Calculated properties

Compound	Symmetry	System	Functional	Remark	Formation energy [eV]
Cu14ZnIn	P4/mmm	neutral Cu vacancy (site 4 of 5), 32-atom cell, from the pure elements	r2SCAN+rVV10	-	1.37
Zr4InN	P2/m	neutral Zr interstitial, 24-atom cell, from the pure elements	rev-vdW-DF2	doubtful: it includes the strain energy of another functional's geometry	4.60
VB3	R-3m	neutral vanadium vacancy (Vac_V), 32-atom simulation cell, V-rich chemical potentials	DFT-r2SCAN	-	5.20
Y3NiSn5	P31m	neutral Sn vacancy (VSn) (9-fold site), 27-atom supercell, elemental reference states	GAM	doubtful: it includes the strain energy of another functional's geometry	1.11
Hf4NbC5	C2/m	neutral C vacancy (VC) (site 1 of 3), 30-atom supercell, elemental reference states	PET-OMat-S (machine-learned potential)	-	1.15
TlCdAsBr6	P312	neutral antisite Tl on the Br sublattice (TlBr), 27-atom supercell, elemental reference states	BLYP	doubtful: it includes the strain energy of another functional's geometry	1.55
Fe2PtNi	I4/mmm	neutral Pt vacancy (VPt), 32-atom supercell, elemental reference states	DFT-HSE06	doubtful: it includes the strain energy of another functional's geometry	2.57
Mg2ZrRh	C2/m	neutral antisite Rh on the Mg sublattice (RhMg) (12-fold site), 32-atom supercell, elemental reference states	PET-OMAD-S (machine-learned potential)	-	-0.57
Gd3CuSnS7	P63	neutral S vacancy (VS) (site 1 of 3), 24-atom supercell, elemental reference states	MACE-MPA-0+D3(BJ) (machine-learned potential)	-	2.03
Mg3MnN3	Cmcm	neutral N vacancy (VN) (5-fold site), 28-atom supercell, elemental reference states	r2SCAN+rVV10	-	2.88
HfPt3S2Se6	Cm	neutral antisite Se on the S sublattice (SeS) (next to 1 Hf and 2 Pt), 24-atom supercell, elemental reference states	r2SCAN+D3(BJ)-ATM	doubtful: it includes the strain energy of another functional's geometry	0.26
Ti2MoBi	P4/mmm	neutral antisite Mo on the Ti sublattice (MoTi), 32-atom supercell, elemental reference states	DFT (LDA)	doubtful: it includes the strain energy of another functional's geometry	1.35
TaW2MoSe8	Cm	neutral antisite Se on the W sublattice (SeW) (site 2 of 2), 24-atom supercell, elemental reference states	HSE06+D3(BJ)	doubtful: it includes the strain energy of another functional's geometry	3.72
ordered InP0.5As0.5	Pca21	neutral P vacancy (VP), 32-atom supercell, elemental reference states	DFT-PBEsol	-	1.57
La3MoO6	R-3	neutral interstitial H atom (H_i), 40-atom supercell, elemental reference states	DFT-PBEsol	not the ground state; doubtful: two programs disagree under PBEsol	-0.10
ordered InP0.5Sb0.5	P-3m1	neutral antisite In on the P sublattice (InP) (site 2 of 2), 36-atom supercell, elemental reference states	DFT-HSE06	doubtful: it includes the strain energy of another functional's geometry	0.71
SrAg2SnS3Se	P1	neutral native S interstitial (S_i), 32-atom supercell, elemental reference states	SevenNet-l3i5 (machine-learned potential)	-	0.87
InAlBSb3	Imm2	neutral In vacancy (VIn), 30-atom supercell, elemental reference states	PET-MAD-S 1.6 (machine-learned potential)	-	1.08
USAs	P4/nmm	neutral antisite As on the S sublattice (AsS), 24-atom supercell, elemental reference states	DFT-PBEsol	-	1.61
Sc2Ir2O7	Fd-3m	neutral O interstitial, 44-atom cell, from the pure elements	DFT-r2SCAN	-	1.24
Y2Pt3CuGa4	P-4m2	neutral Pt-on-Ga antisite (site 3 of 3), 30-atom cell, from the pure elements	MACE-MPA-0 (machine-learned potential)	-	0.42
WTi2SnS8	C2/m	neutral W interstitial, 36-atom cell, from the pure elements	PET-OMAD-S (machine-learned potential)	-	0.91
Ba2ThCu2Se5	C2/m	neutral antisite Cu on the Se sublattice (CuSe) (site 1 of 3), 30-atom supercell, elemental reference states	r2SCAN+D3(BJ)	-	4.45
ordered In0.375Al0.625N	Cm	neutral In vacancy (VIn) (site 3 of 3), 48-atom supercell, elemental reference states	optPBE-vdW	doubtful: it includes the strain energy of another functional's geometry	5.29
BaMgAg	I4/mmm	neutral Mg vacancy (VMg), 30-atom supercell, elemental reference states	DFT-HSE06	doubtful: it includes the strain energy of another functional's geometry	0.81
ordered In0.5Ga0.5Sb	C222	neutral Ga vacancy (VGa) (site 2 of 2), 36-atom supercell, elemental reference states	DFT-PBEsol	-	0.62
WTi2IrO8	Cmm2	neutral Ti vacancy (VTi) (site 2 of 2), 24-atom supercell, elemental reference states	DFT-PBEsol	doubtful: the cell isn't fully relaxed	7.91
Hf3Ta4C7	P1	neutral C vacancy (VC) (site 5 of 7), 42-atom supercell, elemental reference states	DFT-HSE06	doubtful: it includes the strain energy of another functional's geometry	1.28
CaRuO4	I41	neutral native Ca interstitial (Ca_i), 24-atom supercell, elemental reference states	DFT-HSE06	doubtful: it includes the strain energy of another functional's geometry	-2.65
In2Ga4N5As	P3	neutral native Ga interstitial (Ga_i), 36-atom supercell, elemental reference states	DFT-PBEsol	-	5.30
SrGe2	Pnma	neutral Ge vacancy (site 3 of 3), 24-atom cell, Ge-rich	DFT-PBEsol	-	1.32
Ba4SrGaAl5	P-6m2	neutral Ga vacancy (VGa), 44-atom supercell, elemental reference states	DFT-r2SCAN	-	0.80